Calculated properties

According to BLYP, lutetium hafnate (Lu2Hf2O7) [C2/m, No. 12] has an average electron effective mass of 0.47 m₀. At the HSE06 level, ordered Mg0.5Zn0.5Se [R-3m, No. 166] shows an average electron effective mass of 0.23 m₀. According to LDA, ZnGeSe2 [R3m, No. 160] (remark: doubtful) has an average electron effective mass of 0.17 m₀. According to LDA, MgCdSi2P4 [I-4, No. 82] has an average electron effective mass of 0.39 m₀. According to r2SCAN+rVV10+SOC, ScSeCl [Pmmn, No. 59] has an average electron effective mass of 1.89 m₀. According to AM05, YH2S2Cl [P21/m] has an average electron effective mass of 0.78 m₀. At the SCAN level, distrontium germanide (Sr2Ge) [Fm-3m, No. 225] shows an average electron effective mass of 0.58 m₀. According to r2SCAN, SrPbO2 [Pmmn] (remark: doubtful) has an average electron effective mass of 0.90 m₀. At the WC level, Tl2PtBr4Cl2 [I4/mmm, No. 139] shows an average electron effective mass of 0.40 m₀. At the PBEsol level, RbKAuAs [Ama2, No. 40] shows an average electron effective mass of 0.32 m₀. According to r2SCAN+D3(BJ)-ATM, C2INO [P-1] has an average electron effective mass of 4.78 m₀. At the M11-L level, Hg3Se2Te [C2, No. 5] shows an average electron effective mass of 0.24 m₀. According to r2SCAN, RbLiZnO2 [P3m1, No. 156] has an average electron effective mass of 0.32 m₀. At the PBEsol level, HfTi3Sn2C6 [P3m1, No. 156] (remark: doubtful) shows an average electron effective mass of 0.66 m₀. According to PBEsol, BeOsGe [I4mm, No. 107] has an average electron effective mass of 0.47 m₀. At the TASK level, Ba4AsBiO [I4mm] shows an average electron effective mass of 0.31 m₀. At the r2SCAN level, K2AcLaSe4 [P2/m, No. 10] (remark: doubtful) shows an average electron effective mass of 0.64 m₀. According to r2SCAN+D4, Al3P2N [P-4m2] has an average electron effective mass of 0.35 m₀. According to r2SCAN, AlIn2B2As5 [Cm, No. 8] (remark: doubtful) has an average electron effective mass of 0.24 m₀. According to PBEsol, Sr2CdAsSb [Cmc2_1, No. 36] has an average electron effective mass of 0.09 m₀. According to PBEsol, Ga6N5As [P31m, No. 157] has an average electron effective mass of 0.12 m₀. According to r2SCAN, KRbCrH5 [Pmmm, No. 47] (remark: not the ground state; doubtful) has an average electron effective mass of 0.77 m₀. According to PBEsol+D3, In2SbPS6 [Pmn21] has an average electron effective mass of 0.42 m₀. At the PBEsol level, K2BaMgP2 [P-4m2, No. 115] shows an average electron effective mass of 0.19 m₀. At the WC level, Ba4HfGe3O12 [P4/mmm, No. 123] shows an average electron effective mass of 0.30 m₀. According to PBEsol, Cs2CaS2 [Ibam] has an average electron effective mass of 0.34 m₀. According to r2SCAN, SrAg2Se2 [R-3m] has an average electron effective mass of 0.09 m₀. At the r2SCAN level, RbLi2F3 [I4/mmm] shows an average electron effective mass of 0.57 m₀. At the r2SCAN level, K2ZrClI3Br2 [Cm, No. 8] (remark: doubtful) shows an average electron effective mass of 1.44 m₀. According to HSE06, CsYW2O8 [P-3m1, No. 164] has an average electron effective mass of 1.11 m₀. At the r2SCAN+D3(BJ)-ATM level, La2AlSbTe6 [Cm, No. 8] shows an average electron effective mass of 0.28 m₀. At the PBEsol level, Sr3SbBr3 [Pm-3m, No. 221] shows an average electron effective mass of 0.36 m₀.